Relaxed structures from a DFT study of an O vacancy near the interface of HfO2 on Ga-terminated GaAs(001)

They can include metastable forms and reference structures, such as a clean host or a free molecule. Learned potentials proposed many of the starting structures, and made any amorphous part.

A periodic cell (As80Ga96H4Hf76O173, charge +1, net moment 1 μB), relaxed in HSE06:
429
Lattice="11.3358 11.3358 0 -11.3358 11.3358 0 0.2078 -0.655 27.7449" pbc="T T T"
Ga 5.549 8.328 0.186
Ga 3.346 10.845 0.219
Ga 8.283 11.686 0.234
Ga -5.928 8.216 0.296
Ga -8.03 10.791 0.266
Ga -3.084 11.414 0.272
Ga -0.361 3.078 0.445
Ga 2.621 5.554 0.38
Ga -0.243 14.257 0.368
Ga 0.419 8.132 0.537
Ga 5.897 13.985 0.455
Ga 2.482 16.824 0.491
Ga 0.402 19.473 0.593
Ga -2.693 5.579 0.8
Ga -2.585 16.717 0.757
As 7.198 9.761 1.53
As -4.184 9.608 1.608
As -6.955 12.601 1.556
As 4.271 6.872 1.703
As -1.462 12.613 1.712
As 4.335 12.59 1.678
As -4.247 15.282 1.703
As 1.394 4.081 1.821
As -9.698 9.776 1.823
As 1.672 9.784 1.756
As 9.903 12.688 1.776
As 4.166 18.128 1.816
As 1.318 15.328 1.911
As -1.189 7.011 1.991
As 7.142 15.447 1.962
As -1.261 18.319 1.957
Ga -5.548 11.139 3.034
Ga 5.803 11.15 3.081
Ga -11.232 11.226 3.107
Ga 0.098 11.198 3.069
Ga -8.386 13.965 3.075
Ga -5.6 16.816 3.102
Ga 2.938 8.306 3.221
Ga -2.739 8.438 3.215
Ga 8.57 8.478 3.162
Ga -2.797 14 3.22
Ga 2.914 13.958 3.18
Ga 8.578 14.033 3.325
Ga 5.687 16.875 3.267
Ga 2.886 19.628 3.288
Ga 0.142 5.528 3.359
Ga 0.06 16.842 3.376
As -7.011 15.423 4.543
As -4.179 18.284 4.516
As -4.169 6.973 4.602
As -6.977 9.781 4.558
As -1.294 9.838 4.59
As 4.369 9.772 4.563
As -9.816 12.613 4.55
As -4.196 12.55 4.576
As 1.476 12.572 4.578
As 7.148 12.564 4.621
As 4.293 15.414 4.63
As -1.31 21.175 4.582
As -1.329 4.118 4.698
As 1.563 6.951 4.707
As -1.407 15.412 4.673
As 1.498 18.257 4.733
Ga 0.127 2.682 6.03
Ga -5.574 8.393 6.015
Ga 0.093 8.399 6.036
Ga 5.763 8.353 5.99
Ga -8.412 11.183 5.989
Ga -2.729 11.222 6.023
Ga 2.917 11.166 6
Ga 8.609 11.213 6.043
Ga -5.579 14.021 5.981
Ga 0.08 14.002 6.024
Ga 5.751 14.017 6.03
Ga -2.803 16.888 6.03
Ga 0.063 19.733 6.05
Ga 2.979 5.508 6.055
Ga -2.775 5.555 6.056
Ga 2.932 16.842 6.097
As 1.533 4.103 7.434
As -1.341 6.985 7.432
As -4.156 9.804 7.419
As 7.172 9.777 7.413
As -6.992 12.617 7.398
As 4.33 12.601 7.417
As 1.491 15.415 7.444
As -1.367 18.302 7.431
As -1.304 1.295 7.462
As -4.177 4.12 7.47
As -6.974 6.968 7.457
As 4.371 6.957 7.464
As -9.829 9.799 7.463
As 1.505 9.793 7.48
As -1.325 12.622 7.473
As -4.192 15.452 7.46
Ga 2.977 2.713 8.832
Ga 0.089 5.54 8.802
Ga -2.762 8.398 8.845
Ga -5.566 11.227 8.834
Ga 5.763 11.209 8.837
Ga 2.955 14.038 8.842
Ga 0.071 16.864 8.812
Ga 0.097 -0.115 8.901
Ga -2.723 2.716 8.885
Ga -5.571 5.569 8.903
Ga 5.765 5.554 8.914
Ga -8.398 8.379 8.886
Ga 2.932 8.37 8.893
Ga 8.565 8.383 8.851
Ga 0.08 11.213 8.915
Ga -2.735 14.048 8.89
As 1.51 18.229 10.233
As 1.584 1.322 10.256
As 4.34 4.122 10.307
As -1.314 4.182 10.278
As 1.492 6.905 10.252
As -4.163 7.03 10.305
As 7.172 7.011 10.32
As -6.954 9.826 10.282
As -1.41 9.811 10.296
As 4.368 9.819 10.29
As 9.943 9.81 10.267
As -4.16 12.611 10.292
As 1.563 12.65 10.272
As 7.176 12.617 10.277
As -1.314 15.497 10.295
As 4.343 15.46 10.287
Ga 0.206 2.794 11.616
Ga 0.008 8.315 11.591
Ga 0.04 19.655 11.55
Ga 2.896 5.519 11.73
Ga -2.734 5.625 11.694
Ga -8.334 11.273 11.703
Ga 2.977 11.262 11.712
Ga -5.554 14.038 11.703
Ga 0.198 14.112 11.657
Ga 5.782 14.053 11.697
Ga 2.913 16.846 11.728
Ga -2.725 16.939 11.703
Ga -5.542 8.472 11.771
Ga 5.781 8.46 11.763
Ga -2.854 11.163 11.811
Ga 8.502 11.173 11.766
As -9.81 9.714 12.848
As -1.229 1.35 12.896
As 1.496 9.714 12.878
As -1.248 12.672 12.945
As -4.151 4.223 13.106
As -6.986 6.999 13.053
As 4.335 6.998 13.062
As -4.147 15.523 13.106
As -1.334 18.348 13.129
As 1.51 4.115 13.233
As -1.397 7.024 13.18
As -6.929 12.684 13.217
As 4.398 12.689 13.194
As 1.554 15.43 13.249
As 7.088 9.825 13.341
As -4.283 9.827 13.406
Ga -0.156 10.89 14.138
Ga 11.229 10.925 14.084
Ga -2.701 2.664 14.249
Ga -2.749 13.953 14.303
Ga 5.565 5.431 14.44
Ga -8.532 8.322 14.376
Ga 2.751 8.273 14.384
Ga 0.325 17.178 14.449
Ga 0.252 5.824 14.478
Ga 5.592 16.824 14.485
Ga 3.233 2.977 14.62
Ga 8.776 8.537 14.624
Ga -2.626 8.524 14.743
Ga 6.03 11.666 14.734
Ga 3.284 14.302 14.674
Ga -5.338 11.683 14.845
O 9.858 10.006 14.948
O 7.568 12.685 14.929
O -1.523 9.985 15.023
O -3.768 12.633 15.034
O 1.658 18.348 15.047
O 1.555 7.025 15.057
O 4.237 4.399 15.285
O 4.313 15.718 15.324
H 3.277 9.326 15.439
H -8.006 9.316 15.469
O 0.586 11.207 15.809
O -10.706 11.258 15.758
O -2.24 3.004 16.044
O 5.977 5.988 16.148
O -8.246 13.359 16.141
O -2.281 14.339 16.077
O -5.386 6.11 16.194
O 3.142 13.323 16.191
O -0.152 16.79 16.216
O -0.189 5.424 16.261
O -3.064 19.088 16.253
O -3.12 7.825 16.424
O -0.408 19.506 16.467
O -0.487 8.128 16.566
O 5.529 8.999 16.642
O 5.877 12.121 16.556
O -5.48 12.187 16.667
O -5.846 9.114 16.814
Hf 10.521 10.252 16.95
O 3.398 7.21 16.978
Hf -0.861 10.225 17.024
Hf 7.863 12.845 17.01
Hf 1.323 6.989 17.134
Hf 1.691 12.248 17.114
Hf -9.603 12.275 17.088
Hf -3.476 12.859 17.145
Hf 1.39 18.342 17.102
O 3.457 18.6 17.118
O 0.784 2.771 17.246
Hf 4.206 5.255 17.224
O 8.806 11.2 17.204
O 0.804 14.102 17.15
Hf -0.875 15.193 17.249
Hf 4.245 16.608 17.249
Hf -0.906 3.853 17.321
Hf 6.496 7.519 17.341
O 3.387 11.114 17.344
O -2.562 11.187 17.322
O -7.913 11.157 17.395
Hf -4.906 7.602 17.498
Hf 3.772 9.181 17.586
O 2.225 16.5 17.605
O 2.197 5.171 17.707
O 1.68 8.952 17.8
Hf -7.591 9.237 17.804
Hf -1.6 18.73 17.827
O 1.667 20.331 17.757
Hf -1.641 7.393 17.999
Hf 4.594 12.799 18.011
O 0.073 0.309 18.224
Hf -6.709 12.805 18.169
O -2.022 16.732 18.164
O 4.077 3.523 18.308
O -2.075 5.352 18.333
O 0.05 11.639 18.274
O 4.094 14.859 18.278
O -2.112 2.392 18.587
O 5.296 6.218 18.616
O 6.618 13.467 18.577
O -2.074 13.692 18.592
O -5.997 6.127 18.718
O -1.034 20.544 18.733
O 7.925 7.916 18.781
O -1.034 9.203 18.82
O -4.704 13.466 18.759
Hf 1.987 14.93 18.849
Hf 1.977 3.593 18.931
O 0.169 6.95 18.902
O 0.194 18.309 18.854
O -3.462 7.898 18.981
O -8.842 12.926 19.043
O 2.468 12.934 18.999
O -0.017 15.351 19.138
O -0.059 3.941 19.241
O -6.341 8.547 19.342
O 4.83 8.649 19.25
O 4.957 11.624 19.523
Hf 0.864 20.354 19.646
Hf 0.901 9.009 19.71
O -6.443 11.604 19.689
Hf -0.717 1.232 19.864
Hf -0.839 12.514 19.907
O -8.628 10.075 20.027
O 2.568 18.685 20.044
O 2.498 7.338 20.058
O 2.647 10.159 20.143
Hf -1.606 16.271 20.089
Hf -1.692 4.778 20.23
Hf 7.664 13.533 20.288
O 8.855 11.894 20.445
O -3.563 15.895 20.409
Hf -6.801 6.761 20.538
Hf 4.481 6.879 20.455
Hf -3.642 13.811 20.483
O 2.268 15.962 20.593
O 2.27 4.517 20.726
Hf 7.998 8.243 20.72
O -11.082 10.814 20.68
O 0.141 10.78 20.725
O -2.608 12.027 20.715
Hf -6.529 9.984 20.832
Hf 4.81 10.103 20.751
O -3.602 4.173 20.867
Hf -3.442 8.148 20.933
O -1.983 18.077 21.02
O 0.828 1.933 21.096
O -1.532 2.847 21.138
O -2.091 6.62 21.141
O 6.457 7.04 21.089
Hf -9.032 11.787 21.129
O 0.69 13.274 21.084
O -1.625 14.352 21.059
O 5.038 4.904 21.183
O 6.769 9.821 21.193
Hf 2.226 11.825 21.193
O 5.032 16.104 21.335
O -4.9 6.839 21.372
O -4.628 9.805 21.42
Hf 1.475 6.422 21.545
Hf 1.477 17.813 21.492
O 0.48 19.598 21.518
O -0.173 5.177 21.585
O 0.469 8.227 21.565
O 9.27 9.529 21.614
O -0.157 16.564 21.585
O -2.179 9.512 21.729
O 3.432 13.534 21.743
O 6.763 12.618 21.827
O 4.38 8.395 21.925
O -7.817 13.431 21.895
O -6.943 8.32 22.011
Hf -4.536 16.611 22.102
O 4.09 11.276 22.214
Hf 3.361 15.415 22.23
Hf 3.578 4.048 22.291
Hf 8.043 11.045 22.261
O -7.345 11.086 22.275
Hf -4.653 4.976 22.448
O 3.251 6.233 22.435
O 3.237 17.54 22.416
Hf 0.066 3.254 22.463
Hf -3.39 11.064 22.476
Hf -0.123 14.597 22.482
Hf -0.332 9.92 22.644
O -4.106 14.638 22.551
Hf -0.247 21.303 22.632
O 1.546 10.823 22.807
O -9.762 10.905 22.838
Hf -1.321 6.366 23.127
Hf -1.264 17.811 23.06
O -1.521 11.588 23.25
O 9.874 11.56 23.211
O -3.32 17.913 23.16
O 1.614 15.277 23.271
O 1.875 3.844 23.419
O -3.401 6.316 23.371
Hf 4.659 12.818 23.393
O -1.391 4.307 23.57
O 0.682 6.421 23.569
Hf -6.847 12.513 23.582
O 6.332 14.454 23.607
O -1.403 15.765 23.612
O 0.745 17.958 23.565
O -1.223 8.34 23.745
O -4.816 12.348 23.703
O -1.211 19.795 23.731
Hf -7.131 7.471 23.843
Hf 4.156 7.7 23.803
O 5.633 5.773 23.877
O 0.229 13.397 24.044
O -6.625 14.654 23.963
O 0.207 2.126 24.092
O -5.792 5.693 24.081
O 7.548 10.411 24.058
O 3.885 14.748 24.195
O -3.585 10.159 24.29
O 6.002 8.141 24.521
O 4.296 9.845 24.459
O 2.913 12.486 24.524
Hf -4.103 14.056 24.519
O 2.305 8.311 24.551
O -8.686 8.479 24.605
O -5.455 8.125 24.72
Hf 2.357 10.413 24.728
O -8.511 12.631 24.736
O 0.105 10.277 24.794
Hf -8.929 10.47 24.833
O -6.735 10.739 24.829
O 0.194 21.623 24.833
O 5.804 12.125 24.89
Hf -0.849 0.743 25.138
Hf 7.37 6.732 25.097
Hf 1.878 14.217 25.082
O 3.433 6.098 25.152
Hf -0.874 12.086 25.17
O -2.298 13.635 25.249
O -3.715 15.951 25.164
O 3.285 17.398 25.196
O -1.754 17.805 25.235
O -2.258 2.198 25.343
Hf 1.733 2.95 25.308
O -1.791 6.33 25.315
Hf -4.009 6.566 25.326
Hf 6.106 9.987 25.312
Hf 7.084 13.722 25.343
Hf 1.471 6.592 25.411
O -3.631 4.436 25.526
Hf 1.376 17.856 25.468
Hf -1.552 4.294 25.583
Hf 4.922 4.739 25.556
Hf -1.467 8.787 25.641
Hf -5.039 9.917 25.569
Hf -1.567 15.764 25.648
O 0.512 16.01 25.625
Hf -1.41 20.151 25.649
O 0.557 4.635 25.689
Hf 4.712 15.989 25.705
O 7.973 8.462 26.084
O -3.374 8.328 26.229
O -5.386 14.122 26.199
O 0.541 13.075 26.432
O 0.429 1.823 26.52
O 3.257 3.893 26.547
O 0.099 7.896 26.522
O -1.723 10.643 26.538
O 9.562 10.698 26.474
O 5.956 6.257 26.62
O 2.457 10.642 26.642
O 0.127 19.252 26.56
O -5.547 6.188 26.713
O -8.996 10.592 26.738
O 5.704 14.405 26.686
O 3.041 15.197 26.654
O -4.354 11.479 27.061
O 5.068 9.27 27.174
O 7.251 12.208 27.204
H -2.799 16.832 27.163
O -6.391 9.119 27.262
H -3.174 5.91 27.534
O 1.861 6.329 27.488
O -1.224 14.932 27.535
O -1.369 3.735 27.586
O 1.792 17.624 27.56
Ga -5.174 13.074 27.723

A periodic cell (As80Ga96H4Hf76O173), relaxed in HSE06:
429
Lattice="11.3358 11.3358 0 -11.3358 11.3358 0 0.2078 -0.655 27.7449" pbc="T T T"
Ga -5.827 8.322 0.236
Ga 5.519 8.307 0.231
Ga -7.977 10.863 0.224
Ga 3.38 10.862 0.21
Ga -3.022 11.687 0.231
Ga 8.288 11.707 0.239
Ga -0.292 3.061 0.378
Ga -5.412 14.006 0.423
Ga 5.91 14.035 0.442
Ga -0.27 14.383 0.366
Ga 2.514 16.88 0.45
Ga 2.513 5.544 0.474
Ga 0.414 8.159 0.585
Ga 0.396 19.494 0.572
Ga -2.654 5.589 0.774
Ga -2.647 16.9 0.758
As -4.142 9.774 1.535
As 7.188 9.776 1.535
As -6.986 12.622 1.66
As 4.352 12.623 1.664
As -1.398 12.709 1.749
As 4.208 18.225 1.749
As 4.216 6.886 1.755
As -9.669 9.817 1.77
As 1.684 9.826 1.765
As 9.926 12.713 1.753
As 1.336 4.067 1.906
As -4.183 4.16 1.948
As 1.346 15.404 1.894
As -4.181 15.478 1.935
As -1.206 7.042 2.015
As -1.218 18.37 2.003
Ga -5.532 11.175 3.073
Ga 5.804 11.176 3.077
Ga -11.215 11.251 3.082
Ga 0.129 11.252 3.081
Ga -5.642 5.611 3.228
Ga -2.747 8.529 3.173
Ga 8.586 8.525 3.168
Ga -8.414 14 3.155
Ga 2.922 14.001 3.155
Ga -5.633 16.934 3.223
Ga -2.749 2.725 3.296
Ga 2.919 8.344 3.251
Ga -2.744 14.054 3.289
Ga 2.91 19.676 3.252
Ga 0.102 5.555 3.403
Ga 0.1 16.887 3.39
As -4.169 7.042 4.577
As 7.168 7.037 4.573
As -6.97 9.808 4.568
As 4.369 9.81 4.573
As -1.288 9.886 4.584
As -9.838 12.622 4.583
As -4.178 12.594 4.601
As 1.501 12.624 4.586
As 7.156 12.596 4.605
As -7.024 15.464 4.597
As 4.309 15.466 4.598
As -1.293 21.219 4.582
As -1.36 4.135 4.721
As 1.544 6.98 4.73
As -1.357 15.468 4.715
As 1.538 18.31 4.727
Ga 0.107 2.702 6.046
Ga -2.797 5.599 6.046
Ga -5.576 8.422 6.024
Ga 0.08 8.434 6.042
Ga 5.763 8.418 6.024
Ga -8.412 11.202 6.001
Ga 2.925 11.203 6.004
Ga -2.721 11.251 6.037
Ga 8.614 11.25 6.036
Ga 0.107 14.039 6.047
Ga -5.575 14.054 6.003
Ga 5.758 14.057 6.004
Ga -2.794 16.932 6.043
Ga 0.077 19.767 6.039
Ga 2.958 5.543 6.088
Ga 2.953 16.878 6.088
As 1.517 4.12 7.448
As -1.349 7.006 7.432
As -4.154 9.829 7.428
As 7.182 9.828 7.428
As -6.993 12.638 7.403
As 4.345 12.639 7.406
As -1.35 18.341 7.431
As -1.315 1.316 7.477
As -4.184 4.15 7.468
As -6.968 6.994 7.469
As 4.37 6.994 7.471
As -9.832 9.822 7.474
As 1.506 9.824 7.477
As -1.314 12.654 7.479
As -4.183 15.486 7.466
As 1.517 15.455 7.451
Ga 2.97 2.727 8.835
Ga 0.076 5.555 8.809
Ga -2.766 8.411 8.848
Ga 8.569 8.41 8.848
Ga -5.573 11.249 8.839
Ga 5.765 11.249 8.84
Ga 2.971 14.063 8.838
Ga 0.076 16.893 8.809
Ga 0.085 -0.099 8.911
Ga -2.731 2.739 8.891
Ga -5.573 5.586 8.91
Ga 5.765 5.585 8.911
Ga -8.411 8.394 8.893
Ga 2.927 8.395 8.895
Ga 0.086 11.238 8.913
Ga -2.73 14.076 8.892
As 1.497 6.91 10.246
As 1.495 18.248 10.247
As 1.574 1.335 10.257
As 4.335 4.147 10.291
As -1.31 4.187 10.291
As -4.153 7.027 10.309
As 7.183 7.028 10.312
As -6.966 9.841 10.278
As -1.399 9.822 10.281
As 4.373 9.841 10.28
As 9.936 9.823 10.281
As -4.166 12.642 10.286
As 7.171 12.643 10.289
As 1.576 12.672 10.26
As -1.31 15.525 10.292
As 4.337 15.483 10.292
Ga 0.211 2.799 11.639
Ga 0.016 8.32 11.575
Ga 0.214 14.139 11.639
Ga 0.013 19.658 11.576
Ga 2.892 5.517 11.737
Ga -2.725 5.619 11.71
Ga -5.563 8.459 11.742
Ga 5.775 8.461 11.746
Ga -8.365 11.271 11.699
Ga 2.977 11.274 11.701
Ga -5.562 14.08 11.692
Ga 5.777 14.082 11.697
Ga 2.892 16.854 11.734
Ga -2.723 16.957 11.712
Ga -2.852 11.176 11.772
Ga 8.485 11.176 11.775
As -1.241 1.348 12.897
As -9.827 9.703 12.862
As 1.516 9.7 12.858
As -1.24 12.685 12.89
As -6.999 6.997 13.04
As 4.341 6.995 13.043
As -4.156 4.227 13.123
As -4.156 15.56 13.116
As -1.369 7.021 13.171
As -6.957 12.716 13.168
As 4.382 12.719 13.174
As -1.368 18.361 13.176
As 1.519 4.12 13.263
As -4.274 9.806 13.336
As 7.063 9.809 13.342
As 1.524 15.459 13.264
Ga -0.166 10.883 14.058
Ga 11.166 10.882 14.072
Ga -2.727 13.974 14.25
Ga -2.725 2.64 14.257
Ga 2.794 8.293 14.388
Ga 2.799 19.638 14.389
Ga 5.585 5.495 14.486
Ga 0.276 5.85 14.514
Ga 5.582 16.84 14.489
Ga 0.286 17.193 14.512
Ga 3.272 2.998 14.649
Ga -2.64 8.507 14.698
Ga 8.696 8.508 14.707
Ga -5.325 11.67 14.673
Ga 6.016 11.676 14.681
Ga 3.278 14.343 14.656
O -1.511 9.95 14.941
O -3.73 12.594 14.897
O 7.603 12.607 14.915
O 9.814 9.96 14.959
O 1.66 6.974 15.083
O 1.662 18.324 15.091
O 4.301 4.399 15.31
O 4.301 15.746 15.32
H -7.944 9.283 15.43
H 3.37 9.272 15.443
O -10.778 11.224 15.737
O 0.561 11.225 15.723
O -2.295 14.311 16.046
O -2.291 2.98 16.054
O -5.392 6.114 16.195
O 5.953 6.09 16.195
O -8.212 13.375 16.173
O 3.128 13.378 16.177
O -0.245 5.446 16.27
O -0.241 16.779 16.26
O -3.106 7.812 16.377
O 8.227 7.809 16.385
O -0.409 8.122 16.492
O -5.506 12.182 16.469
O 5.827 12.187 16.477
O -0.415 19.466 16.503
O 5.509 9.113 16.838
O -5.839 9.136 16.87
Hf -0.844 10.18 16.941
Hf 10.481 10.196 16.957
Hf -9.678 12.266 17.028
Hf 1.661 12.261 17.017
Hf -3.496 12.773 16.998
Hf 7.828 12.798 17.022
O 0.776 2.781 17.139
Hf 1.44 7.018 17.145
O 0.776 14.108 17.142
O 3.503 7.262 17.182
O -8.013 11.132 17.17
O -2.569 11.124 17.192
O 3.324 11.125 17.162
O 8.764 11.156 17.214
Hf 1.437 18.374 17.153
O 3.494 18.622 17.205
Hf -0.926 3.831 17.289
Hf 4.242 5.251 17.265
Hf -0.921 15.171 17.276
Hf 4.242 16.61 17.275
Hf -4.931 7.591 17.515
Hf 6.403 7.57 17.515
O 2.215 5.143 17.636
O 2.214 16.491 17.627
O 1.72 8.98 17.795
O 1.706 20.339 17.804
Hf -1.595 7.33 17.882
Hf 3.813 9.337 17.879
Hf -7.532 9.358 17.93
Hf -6.78 12.722 17.949
Hf -1.6 18.673 17.89
Hf 4.551 12.721 17.955
O 0.038 0.297 18.193
O 0.061 11.6 18.185
O -2.068 5.316 18.31
O -7.255 14.807 18.271
O 4.08 14.821 18.27
O -2.077 16.649 18.298
O -2.134 13.611 18.545
O -2.181 2.344 18.578
O -4.763 13.307 18.618
O 6.542 13.299 18.642
O 5.358 6.044 18.725
O -5.98 6.083 18.729
O -1.02 9.155 18.733
O -1.034 20.501 18.742
Hf 1.994 14.896 18.843
Hf 1.991 3.551 18.857
O 0.218 6.941 18.857
O -3.404 7.805 18.908
O 7.921 7.794 18.919
O 0.212 18.285 18.867
O -8.851 12.872 18.956
O 2.494 12.869 18.952
O -0.075 3.851 19.199
O 4.908 11.143 19.165
O -6.436 11.156 19.17
O -0.062 15.238 19.173
O 5.035 8.431 19.36
O -6.286 8.476 19.403
Hf 0.889 8.947 19.664
Hf 0.88 20.302 19.674
Hf -0.733 12.442 19.842
Hf -0.755 1.142 19.852
O 2.542 7.301 20.072
O -8.621 10.072 20.056
O 2.723 10.055 20.053
O 2.539 18.669 20.072
Hf -1.719 4.704 20.195
Hf -3.613 13.5 20.24
Hf -1.693 16.066 20.187
Hf 7.649 13.463 20.306
O 8.82 11.795 20.442
Hf 4.519 6.73 20.539
O -2.498 11.792 20.454
O 2.283 4.57 20.599
Hf -6.813 6.78 20.553
O 2.279 15.925 20.581
O 0.237 10.727 20.671
O 0.21 22.077 20.677
O -3.629 4.118 20.842
Hf -3.401 8.052 20.85
Hf -6.424 10.03 20.833
Hf 4.864 9.965 20.796
O -3.609 15.453 20.841
Hf 7.912 8.036 20.862
O 0.801 13.197 21.044
O -1.578 14.102 21.033
O 0.778 1.867 21.06
O -1.614 2.754 21.09
O -2.077 6.529 21.112
Hf 2.301 11.753 21.148
O -2.065 17.879 21.112
Hf -9.074 11.737 21.171
O 5.025 4.733 21.314
O -4.537 9.689 21.342
O 6.766 9.686 21.295
O 5.033 16.105 21.314
O -4.88 6.804 21.357
O 6.444 6.772 21.361
O -0.19 5.091 21.545
Hf 1.454 6.373 21.507
O 0.464 8.164 21.522
O -0.18 16.426 21.546
Hf 1.45 17.73 21.499
O 0.448 19.514 21.526
O -2.057 9.389 21.606
O 9.234 9.389 21.633
O 3.496 13.513 21.718
O 6.728 12.499 21.813
O -7.898 13.49 21.766
O 4.383 8.323 21.957
O -6.941 8.362 21.974
O 4.152 11.257 22.132
O -7.244 11.244 22.179
Hf 3.399 15.402 22.227
Hf 3.397 4.042 22.258
Hf -3.218 10.953 22.274
Hf 8.059 10.953 22.271
Hf -0.075 3.138 22.449
Hf -4.656 4.977 22.43
O 3.23 6.199 22.448
Hf -0.063 14.463 22.435
Hf -4.662 16.264 22.43
O 3.226 17.56 22.438
Hf -0.244 9.837 22.629
Hf -0.292 21.175 22.635
O -9.753 10.729 22.783
O 1.631 10.736 22.761
Hf -1.305 6.319 23.098
Hf -1.308 17.634 23.101
O 1.627 3.895 23.241
O -1.407 11.494 23.165
O 9.876 11.506 23.179
O 1.639 15.219 23.219
O -3.36 6.276 23.345
O -3.368 17.573 23.335
Hf 4.723 12.798 23.381
O -1.433 4.257 23.548
O 0.678 6.436 23.541
Hf -6.724 12.76 23.475
O -5.008 14.287 23.536
O -1.43 15.56 23.528
O 0.676 17.761 23.531
O 6.351 14.395 23.579
O -1.243 8.331 23.738
O -1.246 19.642 23.744
Hf 4.136 7.633 23.854
Hf -7.19 7.654 23.861
O 0.295 1.994 24.035
O 0.332 13.313 24.021
O 5.585 5.57 24.073
O -5.766 5.656 24.057
O 7.635 10.237 24.073
O -3.742 10.406 24.102
O 3.879 3.383 24.232
O 3.905 14.75 24.195
O 4.352 9.76 24.42
O -7.026 9.776 24.454
O 2.992 12.441 24.495
O -5.31 8.029 24.574
O 6.011 7.959 24.584
O 2.3 8.295 24.553
O -8.443 12.428 24.553
O 2.277 19.62 24.551
Hf -8.973 10.356 24.739
Hf 2.423 10.386 24.71
O 0.181 10.214 24.786
O 5.904 12.048 24.838
O 0.13 21.552 24.798
O -5.563 12.051 24.955
Hf -0.808 0.713 25.144
Hf 1.882 2.926 25.106
Hf -0.773 12.034 25.141
Hf 1.923 14.25 25.074
O 3.346 6.121 25.232
O 3.34 17.467 25.233
O -2.216 2.166 25.31
O -1.72 6.296 25.294
Hf -3.953 6.555 25.287
Hf 6.162 9.826 25.285
Hf -5.207 9.891 25.308
O -2.204 13.467 25.296
Hf -4.222 13.651 25.303
Hf 7.112 13.696 25.336
O -1.726 17.581 25.281
Hf -3.948 17.828 25.286
Hf 1.401 6.561 25.428
Hf 1.388 17.887 25.421
O -3.588 4.409 25.52
O -3.582 15.688 25.489
Hf -1.507 4.258 25.572
O 0.595 4.577 25.597
Hf -1.424 8.781 25.643
Hf -1.49 15.546 25.554
O 0.606 15.891 25.573
Hf -1.458 20.124 25.639
Hf 4.739 4.682 25.715
Hf 4.746 16.042 25.682
O 7.972 8.324 26.117
O -3.344 8.372 26.108
O 0.489 1.796 26.466
O -1.741 10.662 26.477
O 9.541 10.671 26.47
O 0.517 13.123 26.452
O 0.095 7.902 26.567
O 2.497 10.634 26.623
O -5.594 14.392 26.641
O 0.062 19.233 26.557
O 3.082 3.873 26.679
O 5.855 6.213 26.711
O -5.487 6.252 26.697
O -8.894 10.596 26.652
O 5.722 14.412 26.652
O 3.092 15.217 26.652
O -6.26 9.275 27.192
O 5.086 9.255 27.177
O -4.02 12.244 27.212
O 7.304 12.283 27.227
H -3.109 5.93 27.5
O 1.78 6.303 27.53
H -3.105 17.224 27.469
O 1.76 17.634 27.52
O -1.319 3.739 27.579
O -1.305 15.053 27.568
